{"compound": "2H-ScCuO2", "space_group": "P63/mmc, No. 194", "system": "(11-20) face, 6.4 Å film", "method": "PBEsol", "EA [eV]": 2.09}